We ran vdW-DF2 on EtSH adsorbed on bare TiN(111), ending in Ti (coverage 1.08 per nm², reacted: split into C2H2 (on Ti), S (on Ti) and 4 × H (on Ti), 3 C-H, 1 S-C and 1 S-H bonds opened) (remark: the same calculation in r2SCAN+rVV10 missed its lab check; other products may be lower) and found that its reactive adsorption energy from the gas (negative if exothermic) is -9.53 eV.

When a full inhibitor layer of benzenethiol (bound by PhSH → C6H5* + S* + ½ H2) on bare Mo(110) slab (1.54 nm² cell, 2.0 molecules per nm²) is calculated with RPBE//r²SCAN+rVV10 (remark: r2SCAN+rVV10 missed its lab check on layers' densities and losses; the first product reacted further; this form may be reached only by further steps), the average energy change of the reaction per molecule is -2.97 eV and the energy change on re-adsorption of the most loosely bound inhibitor molecule is -2.23 eV.